First-principles data

Crystal, Symmetry, Case, Functional, Volume [Å³/atom]
C8H8I4, P21/c, +2% uniaxial strain along [010], r2SCAN+D3(BJ), 15.5